We ran r2SCAN on Ti2TaNbV2N6 (C2, no. 5) and found that its calculated Eg is 0.0 eV. We ran LDA on the (11-20) surface of GaAl3AsSb3 (R3m) (6.5 Å film) (remark: doubtful: it includes the strain energy of another functional's geometry) and found that its surface energy per unit area is 0.8 J/m². When BaRu2P2 (I4/mmm, no. 139) is calculated with PBEsol, the average DOS within approximately ±0.2 eV of the Fermi level is 0.324 states/eV per atom. We ran HSE06 on CuP2 (P21/c, no. 14) and found that its calculated minimum direct band gap is 1.555 eV. Measurements on InS (β, orthorhombic, Pnnm) find a band gap of 2.07 eV (indirect). When InS (R3m, no. 160) is calculated with HSE06@PBE, the calculated Eg is 1.3 eV. When a neutral missing Al atom (next to 6 Al and 6 Ni) in TiNi2Al3 (P-3m1, no. 164) (24-atom cell) is calculated with RPBE, the average DOS within approximately ±0.4 eV of the Fermi level is 0.761 states/eV per atom. We ran PBE on a substitutional Cl impurity at the O site (site 3 of 6) in WMoO6 (Pc, no. 7) (8.33% Cl) (remark: doubtful: the moment doesn't fit the electron count, so bands are partly filled on this k-mesh) and found that its total spin magnetic moment of the cell is 0.520 μB and its maximum atom-resolved spin moment is 0.156 μB. We ran PBE on a (101)-oriented surface of collapsed tetragonal CaFe2As2 (11.0 Å film) (remark: doubtful: it includes the strain energy of another functional's geometry) and found that its surface energy per unit area is 1.4 J/m². We ran PBEsol on a neutral Zr-on-Ta antisite defect in Zr3TaC4 (R-3m, no. 166) (32-atom cell) and found that its average DOS within approximately ±0.4 eV of the Fermi level is 0.209 states/eV per atom. When Sb substituting for S in S (P3121) (1 in 27) is calculated with PBE, the energy of substitution is 0.5 eV. As measured, LaC2 (I4/mmm) has a formation enthalpy of -17 kcal/mol (298 K). When alpha-LaC2 is calculated with PBE, the E_f is -0.2 eV atom⁻¹. When Sr2HfZrS2O4 (I4/m, no. 87) is calculated with LDA (remark: doubtful: the cell and its end members may not have kept one structure), the ΔE_mix vs. I4/m Sr2HfZrO6 and I4/m Sr2HfZrS6 is 113.4 meV per atom.